| formula | symmetry | case | functional | remark | result |
|---|---|---|---|---|---|
| F at an interstitial site in low-density amorphous InGaZnO4, ρ = 5.53 g cm⁻³ | - | at a site where it rests at charge -1 as a fluoride ion, with F bonded to In at 2.20 Å, In at 2.20 Å, Zn at 2.30 Å, Fermi level at the conduction band minimum, against ½F2 | DD-PBE0 | a learned potential made the glass; not checked against measurements; one site in one model | formation energy in charge state -1 -3.76 eV |
| isolated H⁰–Na⁰ atom pair | - | lowest electronic state found, relative to the separate atoms | scalar-relativistic Hartree-Fock | not checked against measurements | interaction energy at a separation of 0.6 Å 22.05 eV; interaction energy at a separation of 0.7 Å 15.51 eV; interaction energy at a separation of 0.8 Å 11.18 eV; interaction energy at a separation of 0.9 Å 7.929 eV; interaction energy at a separation of 1 Å 5.407 eV; interaction energy at a separation of 1.1 Å 3.478 eV |
| germanium | - | Mn_Ge center, in its lowest form at each charge | DFT-HSE06 | it may have changed its form | (-1/-2) charge transition level above the VBM at -1% strain under uniaxial stress along [110], most favorable defect orientation 0.359 eV |
| AlClI3 adsorbate on the Al/Ni-terminated NiAl(110) facet | - | - | r²SCAN+rVV10//rev-vdW-DF2 | the same calculation in rev-vdW-DF2 missed its lab check; an adsorbate has partly split | E_form using solid Al and HCl, HI and H2 gases as references -6.84 eV |
| a-TiSi2O6 | - | reaction Ti-O + H2O → Ti-OH + H-O of one molecule with one Ti-O bond, at one 1.8 Å bond picked as typical, with the attacked Ti bonded to 5 O, and the leaving O to 1 Si and 1 Ti at an angle of 123° to the bond | r²SCAN+rVV10 | a learned potential made the glass; other bonds change too | ΔE_ZPE (free gas + empty glass → pre-reactive complex) 0.13 eV |
| CaPtAl | Pnma | r2SCAN structure, axes b < a < c | DFT-PBEsol | - | resistivity–mean free path product for transport along a, constant-λ approximation 17.4 ×10⁻¹⁶ Ω m²; product of bulk resistivity and electron mean free path for current along b, with constant mean free path 10.1 ×10⁻¹⁶ Ω m²; ρλ along the c axis at constant λ 33.2 ×10⁻¹⁶ Ω m²; product of bulk resistivity and electron mean free path ρ0λ (constant λ, conductivity averaged over directions) 16.0 ×10⁻¹⁶ Ω m² |
| HfO2 | Pca21 | interstitial Cu | r²SCAN with HSE06 band edges | a lower state may be missing; less sure for a partly filled d or f shell; the carriers may be the host's own; a charge may not be stable; the host's gap may be too narrow | (3+/2+) thermodynamic transition level above the valence band edge 0.66 eV; (3+/2+) thermodynamic transition level below the conduction band edge 5.42 eV |
| an N vacancy near the interface of SiO2 on Si3N4 | - | 3.1 Å into the amorphous Si3N4 from interface 1, at a site bonded to 3 Si | DFT-HSE06 | one site in one model; this method missed its lab check | isotropic hyperfine coupling constant A_iso of the 29Si nucleus with the most spin density, charge state +2 -740.6 MHz |